Simulation summary

When SiCl4(ads) → SiCl3(ads) + Cl(ads) on the Ru(0001) surface is calculated with RPBE//rev-vdW-DF2 (remark: the reactant is unbound in this method, so this means little), the transition-state energy relative to the adsorbed reactant is 0.39 eV.
We ran optB88-vdW//rev-vdW-DF2 on MoO2(ads) → MoO(ads) + O(ads) on the Mo(111) surface (remark: the same calculation in rev-vdW-DF2 missed its lab check) and found that its transition-state energy relative to the adsorbed reactant is 1.12 eV.